Crystal & Case & Theory & Minimum Nb-Nb interatomic distance in the cluster [Å] & Distance to the nearest surface W atom [Å] & Total Bader charge of the cluster [e] & m$_s$ of the cluster (Hirshfeld, net) [μ_B] & Adhesion energy relative to the free cluster frozen in its supported geometry (positive = bound) [eV] \\
\hline
a 4-atom Nb cluster on W(110) & lowest flat-lying form & r2SCAN+rVV10 & 2.73 & 2.59 & 1.03 & 0.4 & 18.30 \\